{"compound": "Ge–Si bond oxidation in GeH(SiH3)2-SiH3 (SiGe cluster model) by aqueous H2O2", "system": "microsolvated by 3 additional waters, 1 mol/L etchant, concerted oxidation", "method": "ωB97M-V/SMD//B3LYP-D4", "remark": "this method missed its lab check; ωB97M-V's barriers for Ge and SiGe are far above those from measured etch rates", "gas-phase electronic energy component of the Gibbs free energy of activation at 25 °C [kJ/mol]": 81.7, "implicit solvation contribution to the free energy barrier at 25 °C [kJ/mol]": -2.5, "vibrational zero-point term in the activation Gibbs energy at T = 25 °C [kJ/mol]": -2.2, "thermal enthalpy term ΔH‡_therm of the Gibbs energy of activation at 25 °C [kJ/mol]": -2.4, "−TΔ‡S (25 °C) [kJ/mol]": 55.1}
{"compound": "(1 1 0) tetragonal In surface", "space_group": "I4/mmm", "system": "body-centred tetragonal structure, 16.0 Å slab, relaxed in the 1×1 cell, cut between atomic planes 2.28 Å apart, for the outermost In atom", "method": "DFT-r2SCAN", "remark": "in r2SCAN the structure is unstable, or nearly so, even before it's strained", "vertical shift from the bulk lattice site (positive towards the vacuum) [angstrom]": -0.05, "in-plane displacement from the bulk position [angstrom]": 0.00, "Bader effective charge Q [e]": 0.07, "nearest-neighbor In-In distance [angstrom]": 3.246}